DFT results

CaLu2O2F4 in P-3m1, No. 164; DD-r2SCANH with spin-orbit coupling; minimum direct energy gap less the fundamental gap with the dielectric-dependent hybrid DD-r²SCANH: 0.33 eV
cesium aluminum fluoride (CsAlF4) in I41/a, No. 88; DD-r2SCANH with spin-orbit coupling; minimum direct energy gap less the fundamental gap with the dielectric-dependent hybrid DD-r²SCANH: 0.03 eV
K2NaGaAs2 in Ibam; DD-r2SCANH with spin-orbit coupling; minimum direct energy gap less the fundamental gap with the dielectric-dependent hybrid DD-r²SCANH: 0.00 eV
BiTaO4 in Pnna; DD-r2SCANH with spin-orbit coupling; minimum direct energy gap less the fundamental gap with the dielectric-dependent hybrid DD-r²SCANH: 0.00 eV
NaBe(CO3)(OH) in P21; DD-r2SCANH; minimum direct energy gap less the fundamental gap with the dielectric-dependent hybrid DD-r²SCANH: 0.52 eV
TeO2 in P41212; DD-r2SCANH with spin-orbit coupling; minimum direct energy gap less the fundamental gap with the dielectric-dependent hybrid DD-r²SCANH: 0.27 eV
KHP2O6 in C2, No. 5; DD-r2SCANH; minimum direct energy gap less the fundamental gap with the dielectric-dependent hybrid DD-r²SCANH: 0.00 eV
Te2S7 in C2, No. 5; DD-r2SCANH with spin-orbit coupling; minimum direct energy gap less the fundamental gap with the dielectric-dependent hybrid DD-r²SCANH: 0.35 eV
ZrSeS in P3m1, No. 156; DD-r2SCANH with spin-orbit coupling; minimum direct energy gap less the fundamental gap with the dielectric-dependent hybrid DD-r²SCANH: 0.67 eV
barium indium niobium oxide (Ba4InNbO8) in Cmmm, No. 65; DD-r2SCANH with spin-orbit coupling; minimum direct energy gap less the fundamental gap with the dielectric-dependent hybrid DD-r²SCANH: 0.14 eV
Ra(PF6)2 in P-1, No. 2; DD-r2SCANH with spin-orbit coupling; minimum direct energy gap less the fundamental gap with the dielectric-dependent hybrid DD-r²SCANH: 0.00 eV
SrCuSeF in P4/nmm; DD-r2SCANH with spin-orbit coupling; minimum direct energy gap less the fundamental gap with the dielectric-dependent hybrid DD-r²SCANH: 0.00 eV
LuCu2ScS4 in Pm; DD-r2SCANH with spin-orbit coupling; minimum direct energy gap less the fundamental gap with the dielectric-dependent hybrid DD-r²SCANH: 0.29 eV
CsScP2O7 in P312; DD-r2SCANH with spin-orbit coupling; minimum direct energy gap less the fundamental gap with the dielectric-dependent hybrid DD-r²SCANH: 0.04 eV
cesium thallium hafnium oxide (CsTlHfO3) in Cmcm, No. 63; DD-r2SCANH with spin-orbit coupling; minimum direct energy gap less the fundamental gap with the dielectric-dependent hybrid DD-r²SCANH: 0.03 eV
Ba3GaS4Cl in Pnma, No. 62; DD-r2SCANH with spin-orbit coupling; minimum direct energy gap less the fundamental gap with the dielectric-dependent hybrid DD-r²SCANH: 0.00 eV
K2B12H12 in Fm-3, No. 202; DD-r2SCANH; minimum direct energy gap less the fundamental gap with the dielectric-dependent hybrid DD-r²SCANH: 0.05 eV
rubidium lutetium selenide (RbLuSe2) in R-3m, No. 166; DD-r2SCANH with spin-orbit coupling; minimum direct energy gap less the fundamental gap with the dielectric-dependent hybrid DD-r²SCANH: 0.87 eV
rubidium gold carbide (Rb3AuC4) in I4/mmm, No. 139; DD-r2SCANH with spin-orbit coupling; minimum direct energy gap less the fundamental gap with the dielectric-dependent hybrid DD-r²SCANH: 0.19 eV
BaBiO2I in Cmcm, No. 63; DD-r2SCANH with spin-orbit coupling; minimum direct energy gap less the fundamental gap with the dielectric-dependent hybrid DD-r²SCANH: 0.20 eV
MgGaSe2Br in P-3m1, No. 164; DD-r2SCANH with spin-orbit coupling; minimum direct energy gap less the fundamental gap with the dielectric-dependent hybrid DD-r²SCANH: 0.00 eV
lutetium zinc nitride (LuZn3N3) in P63/mmc, No. 194; DD-r2SCANH with spin-orbit coupling; minimum direct energy gap less the fundamental gap with the dielectric-dependent hybrid DD-r²SCANH: 0.00 eV
Cd4Ga3Al5S16 in I-4; DD-r2SCANH with spin-orbit coupling; minimum direct energy gap less the fundamental gap with the dielectric-dependent hybrid DD-r²SCANH: 0.00 eV
beta-PtO2 in Pnnm; DD-r2SCANH with spin-orbit coupling; minimum direct energy gap less the fundamental gap with the dielectric-dependent hybrid DD-r²SCANH: 0.15 eV